triclinic PtTeCl2 in P-1, No. 2 was studied in r²SCAN+rVV10 shifted to the HSE06 gap, where its long-wavelength refractive index equals 2.94, its electronic dielectric constant equals 8.63, its optical constant n at 589 nm equals 3.56, its static electronic birefringence equals 0.443, its 589 nm birefringence equals 0.808 and its direct absorption onset at α = 1 μm⁻¹ equals 1.98 eV.
Within r²SCAN+rVV10 shifted to the HSE06 gap, orthorhombic CsMgCd3As3 in Pmm2, No. 25 is found to have a long-wavelength refractive index of 3.15, an electronic dielectric constant of 9.90, an optical constant n at 589 nm of 3.73, a static electronic birefringence of 0.023, a 589 nm birefringence of 0.173 and a direct absorption onset at α = 1 μm⁻¹ of 1.24 eV.
cubic Cs2NaPrF6 in Fm-3m, No. 225 was studied in r²SCAN shifted to the HSE06 gap (remark: 4f levels left out), where its long-wavelength refractive index equals 1.50, its electronic dielectric constant equals 2.26, its optical constant n at 589 nm equals 1.51, its Abbe's number equals 81, its direct absorption onset at α = 1 μm⁻¹ equals 8.92 eV and its calculated optical absorption onset relative to Eg equals 0.05 eV.
ZnCoAs2O7 in P21/c was studied in r²SCAN+U shifted to the HSE06 gap, where its long-wavelength refractive index equals 1.83, its electronic dielectric constant equals 3.35, its optical constant n at 589 nm equals 1.86, its static electronic birefringence equals 0.046, its 589 nm birefringence equals 0.048 and its Abbe's number equals 37.
Within r²SCAN+rVV10 shifted to the HSE06 gap, rhombohedral KBa3NpS6 in R-3c, No. 167 is found to have a long-wavelength refractive index of 2.32, an electronic dielectric constant of 5.38, an optical constant n at 589 nm of 2.56, a static electronic birefringence of 0.079, a 589 nm birefringence of 0.079 and a direct absorption onset at α = 1 μm⁻¹ of 1.91 eV.
orthorhombic LuCmTe3 in Cmcm, No. 63 was studied in r²SCAN+rVV10 shifted to the HSE06 gap, where its long-wavelength refractive index equals 3.18, its electronic dielectric constant equals 10.1, its optical constant n at 589 nm equals 3.61, its static electronic birefringence equals 0.134, its 589 nm birefringence equals 0.099 and its direct absorption onset at α = 1 μm⁻¹ equals 1.37 eV.
Rb2SnO2 in P212121 was studied in r²SCAN shifted to the HSE06 gap, where its long-wavelength refractive index equals 1.90, its electronic dielectric constant equals 3.62, its optical constant n at 589 nm equals 2.01, its static electronic birefringence equals 0.055, its 589 nm birefringence equals 0.096 and its Abbe's number equals 9.4.
Within r²SCAN shifted to the HSE06 gap, monoclinic Rb3Ca2PuO6 in C2/m, No. 12 is found to have a long-wavelength refractive index of 1.83, an electronic dielectric constant of 3.34, an optical constant n at 589 nm of 1.86, a static electronic birefringence of 0.052, a 589 nm birefringence of 0.057 and an Abbe's number of 36.
Within r²SCAN shifted to the HSE06 gap, trigonal Th2PON in P3m1, No. 156 is found to have a long-wavelength refractive index of 2.84, an electronic dielectric constant of 8.04, an optical constant n at 589 nm of 3.17, a static electronic birefringence of 0.053, a 589 nm birefringence of 0.025 and a direct absorption onset at α = 1 μm⁻¹ of 2.41 eV.
CsRbTcF6 in P-31c was studied in r²SCAN shifted to the HSE06 gap, where its long-wavelength refractive index equals 1.46, its electronic dielectric constant equals 2.13, its optical constant n at 589 nm equals 1.47, its static electronic birefringence equals 0.013, its 589 nm birefringence equals 0.014 and its Abbe's number equals 64.
Within r²SCAN+rVV10 shifted to the HSE06 gap, trigonal SrBr2·6H2O in P321, No. 150 is found to have a long-wavelength refractive index of 1.59, an electronic dielectric constant of 2.54, an optical constant n at 589 nm of 1.61, a static electronic birefringence of 0.053, a 589 nm birefringence of 0.054 and an Abbe's number of 47. Experiment gives it a refractive index of 1.557 (single crystal, at 589 nm, in the basal plane).
Within r²SCAN+rVV10 shifted to the HSE06 gap, triclinic C8H24Cl2CuN4O8 in P-1, No. 2 is found to have a long-wavelength refractive index of 1.57, an electronic dielectric constant of 2.48, an optical constant n at 589 nm of 1.59, a static electronic birefringence of 0.042, a 589 nm birefringence of 0.049 and an Abbe's number of 69.
orthorhombic Ba2InTiTe5 in Cmc21, No. 36 was studied in r²SCAN+rVV10 shifted to the HSE06 gap, where its long-wavelength refractive index equals 2.86, its electronic dielectric constant equals 8.17, its optical constant n at 589 nm equals 3.59, its static electronic birefringence equals 0.113, its 589 nm birefringence equals 0.565 and its direct absorption onset at α = 1 μm⁻¹ equals 1.43 eV.
Within r²SCAN shifted to the HSE06 gap, triclinic calcium dihydrogen phosphate in P-1, No. 2 is found to have a long-wavelength refractive index of 1.55, an electronic dielectric constant of 2.40, an optical constant n at 589 nm of 1.56, a static electronic birefringence of 0.035, a 589 nm birefringence of 0.035 and an Abbe's number of 81. In the lab, it shows a refractive index of 1.547 (triclinic, at 589 nm, least principal value).
Within r²SCAN shifted to the HSE06 gap, trigonal CaPbMo2O8 in P-3m1, No. 164 is found to have a long-wavelength refractive index of 1.93, an electronic dielectric constant of 3.74, an optical constant n at 589 nm of 1.98, a static electronic birefringence of 0.009, a 589 nm birefringence of 0.000 and an Abbe's number of 26.
Within r²SCAN+U shifted to the HSE06 gap, trigonal Rb3ZnNi2F9 in P-3m1, No. 164 is found to have a long-wavelength refractive index of 1.54, an electronic dielectric constant of 2.39, an optical constant n at 589 nm of 1.55, a static electronic birefringence of 0.001, a 589 nm birefringence of 0.001 and an Abbe's number of 75.